Within DFT (PBEsol), a (010)-oriented surface of LiTi₂O₄ (Imm2) (10.0 Å thick) (remark: doubtful) is found to have a density of states within about 0.2 eV of the Fermi energy of 0.118 states/eV per atom. A (001)-oriented surface of PtPd₂ (I4/mmm) (11.9 Å thick) was studied in DFT (PBE), where its density of states within about 0.2 eV of the Fermi energy equals 2.107 states/eV per atom. Within DFT (PBE), a (001)-oriented surface of WTiO₄ (P2/c) (7.3 Å thick) is found to have a density of states within about 0.2 eV of the Fermi energy of 0.409 states/eV per atom. Within r2SCAN meta-GGA, rock-salt LaTe (Fm-3m) is found to have a density of states within about 0.2 eV of the Fermi energy of 0.675 states/eV per atom and a ⟨vF⟩ of 6.707 10⁵ m/s. Within DFT (PBE), InBNSb (R3m) is found to have a density of states within about 0.2 eV of the Fermi energy of 0.126 states/eV per atom. A (0001) film of CrSn2 (about 7 Å thick, with W for the outermost Cr) was studied in DFT (PBEsol) (remark: doubtful), where its density of states within about 0.2 eV of the Fermi energy equals 0.788 states/eV per atom. Rh₂Cu₃Al₅ (Cm) was studied in DFT (PBE), where its density of states within about 0.2 eV of the Fermi energy equals 0.345 states/eV per atom. Within r²SCAN+D3(BJ)-ATM, a (110)-oriented surface of TiWGe₂Si₂ (F222) (8.2 Å thick) is found to have a density of states within about 0.2 eV of the Fermi energy of 0.451 states/eV per atom.